Calculated properties

Within RPBE//rev-vdW-DF2, HCl dissociation (HCl* → Cl* + H*) on Ni/Si-terminated NiSi(111) carrying 6.9 preadsorbed Cl per square nanometre (1.16 nm² surface supercell) (remark: the layer rearranges into a higher form than its reference, and a lower one may exist) is found to have a reverse Ea relative to isolated adsorbed products of 1.12 eV.
Within RPBE//rev-vdW-DF2, the surface reaction N2O* → NO* + N* on the (111) face of iridium at an initial methylcyclopentadienyl (MeCp) coverage of 1.9 nm⁻² (1.61 nm² surface supercell) (remark: the barrier may be too high, as the path starts above the reactants' lowest state) is found to have a reverse Ea relative to isolated adsorbed products of 1.35 eV and a transition-state energy referenced to the vapour-phase reactant of 0.57 eV.
Within rev-vdW-DF2, dissociation of adsorbed SiHI2 into SiHI* and I* on the Ru/Si-terminated (110) surface of CsCl-type RuSi at an extra Si precoverage of 14.4 nm⁻² (0.97 nm² surface supercell) (remark: this method missed its lab check on clean surfaces' barriers; the surface itself rearranges) is found to have a reverse Ea relative to isolated adsorbed products of 0.53 eV.
Within RPBE//rev-vdW-DF2, the reaction HI* → H* + I* on Ru(0001) precovered with 3.1 Me-amd per nm² (1.59 nm² cell, Me-amd: N,N'-dimethylacetamidinate) (remark: the saddle is mainly another motion than the bond's breaking) is found to have a reverse Ea relative to isolated adsorbed products of 2.90 eV.
the NiCl2* → NiCl* + Cl* step on Ni-terminated δ-Ni2Si(100), indexed with b < a < c, at an H precoverage of 11.5 nm⁻² (1.05 nm² surface supercell) was studied in RPBE//rev-vdW-DF2 (remark: the layer rearranges into a higher form than its reference, and a lower one may exist), where its reverse Ea relative to isolated adsorbed products equals 0.73 eV.
the reaction Al(CH3)3* → Al(CH3)2* + CH3* on Al-terminated Al3Ta(110) precovered with 5.7 I per nm² (1.4 nm² cell) was studied in rev-vdW-DF2 (remark: this method missed its lab check on clean surfaces' barriers; an adsorbed state may be short-lived; the layer rearranges into a higher form than its reference, and a lower one may exist; only an estimate, as no saddle converged), where its reverse Ea relative to isolated adsorbed products equals 0.60 eV.
CH3CH2I* → CH2CH2I* + H* over Mo(110) carrying 1.1 PhMe/nm² (1.75 nm² surface supercell) was studied in r²SCAN+rVV10//rev-vdW-DF2 (remark: the same calculation in rev-vdW-DF2 missed its lab check on clean surfaces' barriers; an adsorbed state may be short-lived; the path may rise further; only an estimate, as no saddle converged; further bonds break past the saddle), where its reverse Ea relative to isolated adsorbed products equals 0.03 eV.
CO2* scission to CO* + O* on Al-terminated RuAl (100) precovered by 11.2 CO nm⁻² (1.07 nm² surface supercell) was studied in RPBE//rev-vdW-DF2 (remark: the layer rearranges into a higher form than its reference, and a lower one may exist), where its reverse Ea relative to isolated adsorbed products equals 0.82 eV and its transition-state energy referenced to the vapour-phase reactant equals 2.34 eV.
Within r²SCAN+rVV10//rev-vdW-DF2, dissociation of adsorbed HI into adsorbed H and I on Si-terminated TaSi2(10-12) precovered with 7.9 Si per nm² (1.53 nm² surface supercell) (remark: the same calculation in rev-vdW-DF2 missed its lab check on clean surfaces' barriers; the surface itself rearranges) is found to have a reverse Ea relative to isolated adsorbed products of 1.32 eV.
Within RPBE//rev-vdW-DF2, the reaction SiHI2* → SiI2* + H* on Si-terminated Mo3Si(110) precovered with 14.8 N per nm² (1.35 nm² cell) (remark: the surface itself rearranges; the layer rearranges into a lower form than its reference; the layer has a lower arrangement that the search missed; counts from the reactant's rearranged layer; the top may be too high, as its layer is in a higher form than the reactant's; may include a further rebuilding of the surface; the products may have a lower form, or attract; the top lies below the separated reactants or products) is found to have a reverse Ea relative to isolated adsorbed products of -0.69 eV.
Within r²SCAN+rVV10//rev-vdW-DF2, the reaction Si2H6* + F* → SiH3SiH2* + HF* on Si-terminated IrSi(011) (axes b < a < c) precovered with 5.1 F per nm² (1.57 nm² cell) (remark: the same calculation in rev-vdW-DF2 missed its lab check on clean surfaces' barriers; a bond is so stretched that an adsorbate may be little more than its pieces; the barrier may be too high, as the path starts above the reactants' lowest state; the saddle has no imaginary mode on a rigid slab; DFT didn't follow the whole path) is found to have a reverse Ea relative to isolated adsorbed products of 2.49 eV.
the HCl* → Cl* + H* step on Si-terminated NbSi2(10-12) carrying a preadsorbed chlorine density of 9.1 per nm² (1.53 nm² surface supercell) was studied in rev-vdW-DF2 (remark: this method missed its lab check on clean surfaces' barriers; the surface itself rearranges; the layer rearranges into a higher form than its reference, and a lower one may exist; the layer rearranges into a lower form than its reference; the layer has a lower arrangement that the search missed; counts from the reactant's rearranged layer; the search may have missed a lower arrangement of the layer; may include a further rebuilding of the surface), where its reverse Ea relative to isolated adsorbed products equals 1.97 eV.
the formation of 2 O* from surface-bound O2 on the (211) facet of Rh with CH2CHCH2 already adsorbed at an areal density of 2.8 nm⁻² (1.07 nm² surface supercell) was studied in r²SCAN+rVV10//rev-vdW-DF2 (remark: the same calculation in rev-vdW-DF2 missed its lab check on clean surfaces' barriers; the layer rearranges into a higher form than its reference, and a lower one may exist; the slab's lower magnetic state isn't used), where its reverse Ea relative to isolated adsorbed products equals 2.59 eV.
Within RPBE//rev-vdW-DF2, H loss from SiH3CH3* to give SiH2CH3* and H* on the Si-terminated (112) facet of tetragonal-phase MoSi2 already carrying 16.9 F adatoms per nm² (1.24 nm² surface supercell) (remark: the surface itself rearranges; the layer rearranges into a higher form than its reference, and a lower one may exist; an adsorbed state may be short-lived; the layer has a lower arrangement that the search missed; may include a further rebuilding of the surface; only an estimate, as no saddle converged) is found to have a reverse Ea relative to isolated adsorbed products of 0.85 eV.
Within r²SCAN+rVV10//rev-vdW-DF2, the reaction Si3H8* → SiH3SiHSiH3* + H* on Si-terminated tetragonal WSi2(112) precovered with 12.9 O per nm² (1.24 nm² cell) (remark: the same calculation in rev-vdW-DF2 missed its lab check on clean surfaces' barriers; the surface itself rearranges; may include a further rebuilding of the surface) is found to have a reverse Ea relative to isolated adsorbed products of 1.52 eV and a transition-state energy referenced to the vapour-phase reactant of 0.34 eV.
the reaction RhCl(CO)* → RhCl* + CO* on Al/Rh-terminated RhAl(110) precovered with 4.0 Cl per nm² (1.01 nm² surface supercell) was studied in rev-vdW-DF2 (remark: this method missed its lab check on clean surfaces' barriers; the barrier may be too high, as the path starts above the reactants' lowest state), where its reverse Ea relative to isolated adsorbed products equals 0.41 eV and its change in transition-state energy from the clean surface, with both energies relative to the gas equals 0.41 eV.